Simulation summary

1. L10 FePd, double counting: fixed, kelvin: 600: r2SCAN+DMFT at 600 K with a fixed double counting, paramagnetic PM-state E_gap (DMFT) 0.0 eV, max. long-lived local moment mz (DMFT, PM phase) 2.71 Bohr magnetons, largest instantaneous local magnetic moment along one axis from DMFT 2.88 Bohr magnetons